Calculated properties

According to ωB97M(2)//PBE0-D3(BJ), the gas-phase reaction ZrCl3(O2CH) → ZrHCl3 + CO2 (remark: not checked against measurements; the saddle lies below the separated products) has a ΔH‡ (298 K), one step of 174.0 kJ mol⁻¹.